Within r²SCAN+U, Mg2CdPuO6 in R3 is found to have an other spins edge below the valence band top of 0.58 eV and an other spins edge above the conduction band bottom of 0.72 eV.